DFT results

C24H30CdN4O10S2 (No. 5) by r2SCAN+rVV10 shifted to the HSE06 gap -> onset of direct absorption at 1 per μm 5.15 eV, calculated onset above band gap 0.01 eV, onset of direct absorption at 10 per μm 5.16 eV, direct absorption at 589 nm 0.00 per μm, efficiency of an ideal solar cell 0.5 μm thick by direct absorption 0.0 %
O9P2Ti2 (No. 12) by r2SCAN shifted to the HSE06 gap -> onset of direct absorption at 1 per μm 4.49 eV, calculated onset above band gap 0.21 eV, onset of direct absorption at 10 per μm 4.68 eV, direct absorption at 589 nm 0.00 per μm, efficiency of an ideal solar cell 0.5 μm thick by direct absorption 0.0 %
O5PbSr4 (No. 79) by r2SCAN shifted to the HSE06 gap + SOC -> onset of direct absorption at 1 per μm 3.49 eV, calculated onset above band gap 0.00 eV, onset of direct absorption at 10 per μm 3.49 eV, direct absorption at 589 nm 0.00 per μm, efficiency of an ideal solar cell 0.5 μm thick by direct absorption 1.3 %
CaLa2PdO6 (P21/c) by r2SCAN shifted to the HSE06 gap -> onset of direct absorption at 1 per μm 3.74 eV, calculated onset above band gap 0.11 eV, onset of direct absorption at 10 per μm 4.00 eV, direct absorption at 589 nm 0.00 per μm, efficiency of an ideal solar cell 0.5 μm thick by direct absorption 0.5 %
CdMg5O6 (No. 12) by r2SCAN shifted to the HSE06 gap -> onset of direct absorption at 1 per μm 5.18 eV, calculated onset above band gap 0.63 eV, onset of direct absorption at 10 per μm 5.61 eV, direct absorption at 589 nm 0.00 per μm, efficiency of an ideal solar cell 0.5 μm thick by direct absorption 0.0 %
Cs2CuH4Li (No. 70) by r2SCAN shifted to the HSE06 gap -> onset of direct absorption at 1 per μm 3.08 eV, calculated onset above band gap 0.03 eV, onset of direct absorption at 10 per μm 3.89 eV, direct absorption at 589 nm 0.00 per μm, efficiency of an ideal solar cell 0.5 μm thick by direct absorption 3.5 %
Br6K2Rb3Tl (No. 12) by r2SCAN+rVV10 shifted to the HSE06 gap -> onset of direct absorption at 1 per μm 4.75 eV, calculated onset above band gap 0.00 eV, onset of direct absorption at 10 per μm 5.33 eV, direct absorption at 589 nm 0.00 per μm, efficiency of an ideal solar cell 0.5 μm thick by direct absorption 0.0 %
O4UZn (No. 65) by r2SCAN shifted to the HSE06 gap + SOC -> onset of direct absorption at 1 per μm 3.58 eV, calculated onset above band gap 0.15 eV, onset of direct absorption at 10 per μm 3.86 eV, direct absorption at 589 nm 0.00 per μm, efficiency of an ideal solar cell 0.5 μm thick by direct absorption 1.0 %
CuC6O6S2F4·6H2O (P-1) by r2SCAN+rVV10 shifted to the HSE06 gap -> onset of direct absorption at 1 per μm 5.70 eV, calculated onset above band gap 1.54 eV, onset of direct absorption at 10 per μm 6.35 eV, direct absorption at 589 nm 0.00 per μm, efficiency of an ideal solar cell 0.5 μm thick by direct absorption 0.0 %
Cl8Na2NpSr (No. 10) by r2SCAN+rVV10 shifted to the HSE06 gap -> onset of direct absorption at 1 per μm 3.08 eV, calculated onset above band gap 0.11 eV, onset of direct absorption at 10 per μm 4.20 eV, direct absorption at 589 nm 0.00 per μm, efficiency of an ideal solar cell 0.5 μm thick by direct absorption 2.9 %
C13H15NO3 (No. 9) by r2SCAN+rVV10 shifted to the HSE06 gap -> onset of direct absorption at 1 per μm 4.87 eV, calculated onset above band gap 0.03 eV, onset of direct absorption at 10 per μm 4.95 eV, direct absorption at 589 nm 0.00 per μm, efficiency of an ideal solar cell 0.5 μm thick by direct absorption 0.0 %
C12H11NO3 (No. 7) by r2SCAN+rVV10 shifted to the HSE06 gap -> onset of direct absorption at 1 per μm 4.44 eV, calculated onset above band gap 0.30 eV, onset of direct absorption at 10 per μm 4.53 eV, direct absorption at 589 nm 0.00 per μm, efficiency of an ideal solar cell 0.5 μm thick by direct absorption 0.0 %
C9H10O4 (No. 4) by r2SCAN+rVV10 shifted to the HSE06 gap -> onset of direct absorption at 1 per μm 4.76 eV, calculated onset above band gap 0.00 eV, onset of direct absorption at 10 per μm 4.78 eV, direct absorption at 589 nm 0.00 per μm, efficiency of an ideal solar cell 0.5 μm thick by direct absorption 0.0 %
CaFeO5Sb (No. 15) by r2SCAN+U shifted to the HSE06 gap -> onset of direct absorption at 1 per μm 4.28 eV, calculated onset above band gap 0.26 eV, onset of direct absorption at 10 per μm 4.72 eV, direct absorption at 589 nm 0.00 per μm, efficiency of an ideal solar cell 0.5 μm thick by direct absorption 0.0 %
AuF6Na (No. 148) by r2SCAN shifted to the HSE06 gap -> onset of direct absorption at 1 per μm 4.59 eV, calculated onset above band gap 0.05 eV, onset of direct absorption at 10 per μm 4.77 eV, direct absorption at 589 nm 0.00 per μm, efficiency of an ideal solar cell 0.5 μm thick by direct absorption 0.0 %
C32H24Br4N8O10Zn (P-1) by r2SCAN+rVV10 shifted to the HSE06 gap -> onset of direct absorption at 1 per μm 3.76 eV, calculated onset above band gap 0.50 eV, onset of direct absorption at 10 per μm 3.83 eV, direct absorption at 589 nm 0.00 per μm, efficiency of an ideal solar cell 0.5 μm thick by direct absorption 1.3 %